DFT results

| Formula | System | Functional | Length of the new silicon–indium bond in the reaction product [Å] | Length of the new silicon–phosphorus bond in the reaction product [Å] |
|---|---|---|---|---|
| bare InP(110) | reaction Si2H6(g) → SiH3* + SiH3* (dissociative adsorption; SiH3 goes to the In atom and SiH3 to the P atom) at two top atoms that surface each other across a trough (bare In and bare P), in-plane supercell area of 1.47 nm² | r²SCAN+rVV10 | 2.60 | 2.24 |